DFT results

* AuAl intermetallic (P21/m), +1.5% uniaxial strain parallel to [001]: PET-OMAD-S (machine-learned potential) (remark: doubtful: it relaxed to a cell whose proportions differ from the given one's by over 8%) energy relative to the unstrained structure 0.468 meV atom⁻¹, uniaxial stress (tension positive) 0.599 GPa
* tetragonal strontium tin oxide (I4/mcm), -3.6% uniaxial strain parallel to [110]: HSE06 cell length a 5.595 Å, unit-cell parameter c 8.300 Å, ρ 6.509 g/cm^3, average distance from each atom to its closest neighbor 2.139 Å, minimum first-shell distance around O 1.992 Å, longest O bond length in the first coordination shell 2.075 Å [experimental value: unstrained SrSnO3 (orthorhombic, Pnma): density 6.56 g/cm³ (powder, X-ray density)]